DFT results

3C-SiC, Cd-for-C substitution, charge state +4, free-carrier scattering neglected, defect concentration 1 × 10²⁰ cm⁻³; PBEsol (partly with r²SCAN force constants) + T-matrix and Boltzmann transport (remark: the same calculation in r2SCAN missed its lab check on dopants that give free carriers; the defect's scattering is probably a little low; from a small supercell, whose images affect the defect strongly); mean phonon scattering rate at 2 THz due solely to defect-induced IFC changes 1.2 ns⁻¹; mean phonon scattering rate at 3 THz due solely to defect-induced IFC changes 410 ns⁻¹; mean phonon scattering rate at 4 THz due solely to defect-induced IFC changes 20 ns⁻¹; mean phonon scattering rate at 6 THz due solely to defect-induced IFC changes 42 ns⁻¹; mean phonon scattering rate at 8 THz due solely to defect-induced IFC changes 140 ns⁻¹; mean phonon scattering rate at 12 THz due solely to defect-induced IFC changes 150 ns⁻¹